Computed values

NbTaW2 (space group F-43m, cubic) by PET-OMat-S (machine-learned potential) → longitudinal speed of sound in a polycrystal 4.550 km/s, transverse speed of sound in a polycrystal 2.092 km/s, elastic Debye temperature 272.6 K
AlMoRu2 (space group Fm-3m, cubic), at the lattice parameters of NbRu2Al by PET-OMat-S (machine-learned potential) → longitudinal speed of sound in a polycrystal 5.443 km/s, transverse speed of sound in a polycrystal 2.517 km/s, elastic Debye temperature 343.3 K
Al3PAsSb (space group Imm2) by PBE → longitudinal speed of sound in a polycrystal 5.732 km/s, transverse speed of sound in a polycrystal 3.272 km/s, elastic Debye temperature 372.0 K
Cu3Au-type Au3Fe by PET-OMat-S (machine-learned potential) (remark: not the ground state) → longitudinal speed of sound in a polycrystal 3.039 km/s, transverse speed of sound in a polycrystal 0.868 km/s, elastic Debye temperature 115.0 K
B20 CoSi by r²SCAN → longitudinal speed of sound in a polycrystal 7.842 km/s, transverse speed of sound in a polycrystal 4.392 km/s, elastic Debye temperature 664.2 K; vs measured: Debye temperature 625 K (B20, from elastic constants)
MnNi (space group P4/mmm, tetragonal), at the lattice parameters of IrMn by PBE → longitudinal speed of sound in a polycrystal 5.012 km/s, transverse speed of sound in a polycrystal 2.689 km/s, elastic Debye temperature 380.9 K; vs measured: unstrained MnNi (L1_0, P4/mmm): Debye temperature 422 K (calorimetric, low-temperature specific heat)
BiO3Ti (space group Pm-3m, cubic) by PET-OMat-S (machine-learned potential) → longitudinal speed of sound in a polycrystal 5.618 km/s, transverse speed of sound in a polycrystal 2.667 km/s, elastic Debye temperature 385.2 K
half-Heusler BiPdY by PET-OMat-S (machine-learned potential) → longitudinal speed of sound in a polycrystal 3.762 km/s, transverse speed of sound in a polycrystal 2.098 km/s, elastic Debye temperature 236.4 K
cubic GeSe by PBE → longitudinal speed of sound in a polycrystal 4.599 km/s, transverse speed of sound in a polycrystal 2.822 km/s, elastic Debye temperature 328.0 K
CaCl8Li6 (space group Fm-3m, cubic) by MACE-MPA-0 (machine-learned potential) → longitudinal speed of sound in a polycrystal 5.088 km/s, transverse speed of sound in a polycrystal 2.921 km/s, elastic Debye temperature 359.2 K
antiperovskite CInSc3 (space group Pm-3m, cubic) by PBEsol → longitudinal speed of sound in a polycrystal 6.866 km/s, transverse speed of sound in a polycrystal 4.317 km/s, elastic Debye temperature 537.7 K
RuCoAl2 (space group Fm-3m) by PET-OMat-S (machine-learned potential) → longitudinal speed of sound in a polycrystal 6.833 km/s, transverse speed of sound in a polycrystal 3.912 km/s, elastic Debye temperature 555.4 K
cubic perovskite CaNbO3 (space group Pm-3m) by SevenNet-0 (machine-learned potential) → longitudinal speed of sound in a polycrystal 7.485 km/s, transverse speed of sound in a polycrystal 3.529 km/s, elastic Debye temperature 499.5 K
purple plague (Al2Au), at the lattice parameters of AuGa2 by SevenNet-0 (machine-learned potential) → longitudinal speed of sound in a polycrystal 3.542 km/s, transverse speed of sound in a polycrystal 1.414 km/s, elastic Debye temperature 175.8 K; vs measured: unstrained Al2Au (Fm-3m): Debye temperature 192 K (from 197Au recoil-free fraction, Mössbauer recoil-free fraction)
Al2AsIn2Sb3 (space group Pmm2, orthorhombic) by PBEsol → longitudinal speed of sound in a polycrystal 4.137 km/s, transverse speed of sound in a polycrystal 2.264 km/s, elastic Debye temperature 241.5 K
fcc Ti by r²SCAN → longitudinal speed of sound in a polycrystal 6.040 km/s, transverse speed of sound in a polycrystal 2.942 km/s, elastic Debye temperature 380.2 K; vs measured: Ti (P63/mmc): longitudinal speed of sound 6130 m/s (293 K), transverse speed of sound 3125 m/s (298 K); Ti (hcp, P63/mmc): Debye temperature 425 K (calorimetric, low-temperature limit, critically evaluated)